compound, space group, system, functional, remark, result
Li8Cu3ZnGe4, P-43m, -, r²SCAN+rVV10, -, bulk modulus B 67 GPa
tetragonal ordered Ga0.25Al0.75Sb, "I-42m, no. 121", temperature: 300, Boltzmann equation in r²SCAN+rVV10, -, "r²SCAN+rVV10 κl,avg at room temperature 40.3 W m⁻¹ K⁻¹; κ_lat along the lowest-conductivity axis (T = 300 K, BTE, r²SCAN) 39.33 W m⁻¹ K⁻¹; r2SCAN Boltzmann-transport lattice thermal conductivity anisotropy (highest/lowest direction) at room temperature 1.04; mean relative phonon linewidth at room temperature (BTE, r2SCAN) 0.35 %; off-diagonal share of the lattice thermal conductivity at room temperature from r2SCAN Boltzmann transport 0.24 %"
monoclinic gallium vanadate, "P2/c, no. 13", -, HSEsol, without LO-TO splitting, top zone-centre optical mode 1057 cm⁻¹
rhombohedral zinc orthovanadate, "R-3m, no. 166", -, HSE, -, formation energy from the elements -2.00 eV per atom